Computed values

1. Cu4Al [R-3m]: PBEsol density of states within about 0.2 eV of the Fermi level 0.323 states/eV per atom
2. CrGeO3 [Pmma], no spin: rVV10 density 5.274 g/cm³, mean distance to the nearest neighbour 1.905 Å